At the revPBE level, potassium hexachloroniobate(V) (KNbCl6) in I-4m2, no. 119 (remark: doubtful: it includes the strain energy of another functional's geometry) shows an energy relative to the P21 phase of -2.09 meV/atom.
At the MACE-MPA-0 (machine-learned potential) level, ordered Hf0.5Zr0.5O2 in P21/c, no. 14 shows an energy relative to the P21 phase of 32.13 meV/atom.
At the non-SCC DFTB (tight binding) level, silicon dioxide (SiO2) in I41/amd, no. 141 shows an energy relative to the P21 phase of 306.5 meV/atom.
According to GFN1-xTB (tight binding), zinc-blende Si0.5Ge0.5 has an energy relative to the P21 phase of 14.07 meV/atom.